Compound	Space group	Case	experiment	Method	Result
YCo$_{2}$Si$_{2}$	I4/mmm, no. 139	spin-paired calculation	-	DFT-r2SCAN	formation enthalpy -0.8 eV atom⁻¹
MoSiO5	P4/n	-	-	DFT-HSE06	calculated smallest direct band-gap energy E$_{g}$,dir 3.88 eV
CaPt	Pm$\bar{3}$m, no. 221	-	-	DFT-PBE	G-modulus 20 GPa; Young's modulus E 54 GPa
NaAlSiO$_{4}$	P2$_{1}$3, no. 198	-	NaAlSiO4 (nepheline, P63): formation enthalpy = -2092.8 kJ/mol (298 K)	DFT-r2SCAN	formation enthalpy -3.0 eV atom⁻¹